Calculated properties

YAlN2 (space group R-3m), Zn substituting for Y, 1 in 7
functional: DFT-PBEsol
remark: doubtful
net magnetic moment of the simulation cell (spin only): 0.478 μ_B
highest spin magnetic moment among all atomic sites: 0.046 μ_B

ordered Li2S0.5Se0.5 (space group R-3m, no. 166), As replacing S, x_As = 25%
functional: PBE+D3
net magnetic moment of the simulation cell (spin only): 1 μ_B
highest spin magnetic moment among all atomic sites: 0.732 μ_B

zinc-blende GaSb (space group F-43m), neutral Sb-on-Ga antisite, 32-atom cell
functional: DFT-r2SCAN
remark: doubtful: the moment doesn't fit the electron count, so bands are partly filled on this k-mesh
net magnetic moment of the simulation cell (spin only): 0.517 μ_B
highest spin magnetic moment among all atomic sites: 0.045 μ_B

potassium sulfide KS (space group P-62m, no. 189), Br replacing S (site 2 of 2), x_Br = 8.33%
functional: PBE0
remark: doubtful
net magnetic moment of the simulation cell (spin only): 1 μ_B
highest spin magnetic moment among all atomic sites: 0.506 μ_B

ordered CdSe0.5Te0.5 (space group P3m1, no. 156), neutral Cd vacancy defect (site 2 of 6), 36-atom supercell
functional: PBE+D3(BJ)
remark: doubtful
net magnetic moment of the simulation cell (spin only): 0.000 μ_B

lithium tantalum oxide Li5TaO5 (space group C2/m, no. 12), F replacing O (site 2 of 3), x_F = 10%
functional: DFT-PBEsol
remark: doubtful
net magnetic moment of the simulation cell (spin only): 0.942 μ_B

ordered Mg0.125Zn0.875O (space group Amm2, no. 38), Ag replacing Zn (site 3 of 4), 1/14 substitution
functional: DFT-PBEsol
net magnetic moment of the simulation cell (spin only): 0.997 μ_B
highest spin magnetic moment among all atomic sites: 0.257 μ_B

Mg2ZnO3 (space group Immm), As substituting for O (site 1 of 2), 6.67% As
functional: WC
net magnetic moment of the simulation cell (spin only): 1 μ_B
highest spin magnetic moment among all atomic sites: 0.501 μ_B

O3-type NaCrS2 (space group R-3m, no. 166), P replacing S, x_P = 25%
functional: SCAN
remark: doubtful: the moment doesn't fit the electron count, so bands are partly filled on this k-mesh
net magnetic moment of the simulation cell (spin only): 5.623 μ_B
highest spin magnetic moment among all atomic sites: 2.979 μ_B

ordered MoSe0.5Te1.5 (space group P3m1, no. 156), neutral Te vacancy defect (site 3 of 3), 24-atom supercell
functional: vdW-DF-C09
remark: doubtful
net magnetic moment of the simulation cell (spin only): 0.121 μ_B
highest spin magnetic moment among all atomic sites: 0.041 μ_B

B2Te5 (space group I4/m), Sb substituting for Te (4-fold site), 1 in 20
functional: AM05
remark: doubtful: the moment doesn't fit the electron count, so bands are partly filled on this k-mesh
net magnetic moment of the simulation cell (spin only): 0.828 μ_B
highest spin magnetic moment among all atomic sites: 0.205 μ_B

PbC2O4 (space group P-1, no. 2), N replacing C (site 1 of 2), 1/8 substitution
functional: r2SCAN+rVV10
net magnetic moment of the simulation cell (spin only): 1 μ_B
highest spin magnetic moment among all atomic sites: 0.302 μ_B

Li4NF (space group I41/a, no. 88), neutral F interstitial, 24-atom supercell
functional: DFT-PBEsol
net magnetic moment of the simulation cell (spin only): 1 μ_B
highest spin magnetic moment among all atomic sites: 0.237 μ_B

ordered Sc0.8In0.2N (space group I4/mmm, no. 139), Cd replacing In, 1/5 substitution
functional: DFT-r2SCAN
remark: doubtful
net magnetic moment of the simulation cell (spin only): 0.409 μ_B
highest spin magnetic moment among all atomic sites: 0.065 μ_B

Mn-Pd-Li compound MnPd2Li (space group Fm-3m, no. 225), neutral Li vacancy defect, 32-atom supercell
functional: DFT-PBE
remark: doubtful
net magnetic moment of the simulation cell (spin only): 35.71 μ_B

YSc2InN4 (space group Pmmm), C substituting for N (next to 2 In, 2 Sc and 2 Y), 1 in 16
functional: AM05
remark: doubtful: the moment doesn't fit the electron count, so bands are partly filled on this k-mesh
net magnetic moment of the simulation cell (spin only): 0.615 μ_B
highest spin magnetic moment among all atomic sites: 0.119 μ_B